Computed values

| Crystal | Symmetry | Method | Δω = ω(compressed) − ω_0 of the highest Raman-active mode at 1% linear compression [cm⁻¹] |
|---|---|---|---|
| BPt8Si3 | Cm, no. 8 | r2SCAN | 25.4 |
| Pt6Si5 | P21/m, no. 11 | r2SCAN | 21.4 |
| Hf2GeN4 | Fd-3m | r2SCAN | 40.2 |
| Co3NiSi4 | R3 | r2SCAN | 22.3 |
| Si3W5 | I4/mcm, no. 140 | r2SCAN | 26.3 |
| AlGeW | P3212, no. 153 | PBEsol | 16.2 |
| BeIr4Si2 | Pnma, no. 62 | r2SCAN | 25.1 |
| CdGeIn2N4 | I-42m, no. 121 | r2SCAN | 28.6 |
| BeGa2GeN4 | I-42m, no. 121 | r2SCAN | 25.5 |
| AlGeNi | F-43m, no. 216 | r2SCAN | 17.2 |
| Al2BeSe4 | Fd-3m, no. 227 | PBEsol | 27.4 |
| Ge2Ir2Sr | I4/mmm, no. 139 | r2SCAN+rVV10 | 13.0 |